DFT results

According to DFT (r2SCAN), Bi2RhTi6 (P-62m) has an E_f of -0.3 eV per atom.